| Crystal | Symmetry | Case | Method | Remark | Lowest plasmon excitation energy (polarization-averaged or polarized along the best-conducting direction) [eV] |
|---|---|---|---|---|---|
| full-Heusler Rh2MnSn | - | - | r2SCAN, for the best-conducting or the mean polarisation | above a zero of ε1 at 1.24 eV that is too damped to count | 6.12 |
| Zr6MnZn5 | Immm, no. 71 | - | r2SCAN, for the best-conducting or the mean polarisation | above a zero of ε1 at 0.38 eV that is too damped to count | 15.47 |
| Hf3TaRu4 | P4/mmm | - | r2SCAN, for the best-conducting or the mean polarisation | above a zero of ε1 at 1.18 eV that is too damped to count | 15.72 |
| TaPd5 | Cmmm | - | r2SCAN, for the best-conducting or the mean polarisation | above a zero of ε1 at 0.66 eV that is too damped to count | 9.09 |
| SrZr4Te8 | C2/m, no. 12 | - | r2SCAN+rVV10, for the best-conducting or the mean polarisation | above a zero of ε1 at 0.78 eV that is too damped to count | 15.90 |
| ScAg2In4 | P4/mmm | - | r2SCAN, for the best-conducting or the mean polarisation | - | 11.68 |
| tetradymite-type Hf2PTe2 | R-3m | - | r2SCAN+rVV10, for the best-conducting or the mean polarisation | above a zero of ε1 at 1.51 eV that is too damped to count | 18.58 |
| Sr5Ge2Bi | I4/mcm | wavelength: 633, thickness: 10 | PBEsol, for the best-conducting or the mean polarisation | above a zero of ε1 at 0.35 eV that is too damped to count | 10.87 |